Task: estimate the DFT-r2SCAN result for diffusion of interstitial bromine in OsAl (Pm-3m, no. 221) (at the top of the highest barrier on the 3D diffusion pathway, 3 Al and 2 Os neighboring Br).
Answer: partial charge on bromine from Bader analysis -0.89 e and bromine atomic volume V from Bader partitioning 16.3 Å3

Task: estimate the r2SCAN on r2SCAN+rVV10 geometries result for a Br atom (bonded to Hf of the surface; accepting an H bond from O) of reacted SiBr4 (split into Br3Si (on Hf and O) and Br (on Hf)) on hydroxylated monoclinic HfO2(-111) surface (2.3 terminal OH/nm², 2.3 bridging OH/nm²) (adsorbate coverage of 0.76 per nm²) (remark: other products may be lower).
Answer: ground-state partial charge on Br from Bader analysis -0.69 e, atoms-in-molecules (AIM) charge on Br with the core vacancy present and its charge counted 0.07 e and Bader electrons gained by the adsorbate upon core-hole creation (overestimates the charge transfer) 0.20

Task: estimate the DFT-r2SCAN result for one additional Br atom incorporated in an amorphous W2N matrix (in one cell, at the most stable site, with nearby atoms W 2.59, W 2.59, N 2.84, N 2.90, N 2.95, N 2.96, W 2.97 Å away) (remark: a most stable site has a host atom moved to another place, and a lower one may have been missed; a learned potential made the glass).
Answer: Br net atomic charge (Bader partitioning) -0.53 e, approx. partial volume V_Br 14.4 Å3 and displacement of the most displaced host atom (N) 2.06 Å